r2SCAN+rVV10 run on cubic MgO (210) slab model (rock salt, Fm-3m, 14 cation layers, no substrate), pristine surface (remark: not checked against measurements) finished: surface stress along the cell's 4.19 Å edge (positive if tensile) = 4.89 N/m, surface stress perpendicular to the cell's 4.19 Å edge (positive if tensile) = -1.80 N/m, magnitude of the shear surface stress along the cell's 4.19 Å edge = 0.00 N/m